Crystal, Space group, Functional, Remark, Result
Ag₅SbO₅, C2/m, r2SCAN meta-GGA, -, average Bader volume of Ag 18.0 Å^3; average Bader volume of Sb 9.0 Å^3; average Bader volume of O 11.7 Å^3
Zn2TiF8, C2/m, r2SCAN meta-GGA, -, E_hull 59 meV atom⁻¹; cohesive energy of the solid 4.37 eV/atom; ρ_calc 4.24 g/cm3
LiCe₃Pa₃S₈, R3̄m, r2SCAN meta-GGA, -, net spin moment 0.44 μB/atom
Ba₃TiO₅, I4/mcm, r2SCAN meta-GGA, -, hydrostatic pressure coefficient of the energy gap -23.6 meV/GPa; calculated hydrostatic deformation potential of the gap (dE_g/dlnV) 1.76 eV; calculated dE_g^dir/d ln V 1.69 eV; bulk modulus 74.7 GPa
Ba₅Al, P4/mmm, r2SCAN meta-GGA, -, nearest-neighbour bond length d(Ba–Al) 3.58 Å; closest Ba–Ba contact distance 3.92 Å
Ca3LaZn4, P4/mmm, r2SCAN meta-GGA, -, 3d-projected local density of states at the Fermi level per eV per calcium atom 0.57; 5d-projected local density of states at the Fermi level per eV per lanthanum atom 1.06; 4f-projected local density of states at the Fermi level per eV per lanthanum atom 0.15; 3d-projected local density of states at the Fermi level per eV per zinc atom 0.006
Ba₂CuF₆, Cmce, r2SCAN meta-GGA, -, net spin moment 0.11 μB/atom
C₆H₅O₂N, P1̄, r2SCAN+rVV10, -, C 2p orbital occupancy per atom 2.7; C 2p-band center vs. VBM (occupied states) -4.61 eV; H 1s orbital occupancy per atom 0.7; H 1s-band center vs. VBM (occupied states) -5.58 eV; O 2p orbital occupancy per atom 4.7; O 2p-band center vs. VBM (occupied states) -3.00 eV
Hf2CoPdCu2Al2, P-4m2, r2SCAN meta-GGA, -, absolute value of the nuclear quadrupole coupling constant of cobalt 3.44 MHz; highest NQR transition frequency for Co 0.735 MHz; principal EFG component V_zz at the Pd site -0.91 ×10²¹ V/m²; Pd quadrupolar asymmetry parameter η_Q 0.88; absolute value of the nuclear quadrupole coupling constant of palladium 14.5 MHz; highest NQR transition frequency for Pd 3.93 MHz
Ca2PtZn3Ge4, P-4m2, r2SCAN meta-GGA, -, 450 nm reflectance 51 %; 550 nm reflectance 50 %; 633 nm reflectance 54 %; 650 nm reflectance 56 %
MgIr₃Ga₂, P4/mmm, r2SCAN meta-GGA, -, small-sphere absorption in water over the 400–700 nm range 16 μm²/μm³; small-sphere absorption in water over the 700–1350 nm range 8.1 μm²/μm³
CrCoIrAl, F4̄3m, r2SCAN meta-GGA, -, interband ε_2 at 0.5 eV 42; interband ε_2 at 0.75 eV 16; interband ε_2 at 1 eV 38; interband ε_2 at 1.25 eV 18; interband ε_2 at 1.5 eV 16; interband ε_2 at 2 eV 18
LiAgHg₂Br₆, R3̄, r2SCAN+rVV10, -, average volume per atom 27.4 Å^3/atom
Sc2TiPd3, Cmmm, r2SCAN meta-GGA, -, average volume per atom 17.3 Å^3/atom
SrIn₂Se₄, Cccm, r2SCAN+rVV10, -, nearest-neighbour bond length d(In–Se) 2.56 Å; nearest-neighbour bond length d(Sr–Se) 3.23 Å
NiRhIrPt, P4mm, r2SCAN meta-GGA, "With all its spins parallel, the crystal lies 2.6 meV per spin above this order in r2SCAN, which is far less than in the model. So its spins don't follow the model, and none of these values can be relied on", average on-site plus induced spin moment μ_s per Ni 0.81 μ_B; average on-site plus induced spin moment μ_s per Rh 0.33 μ_B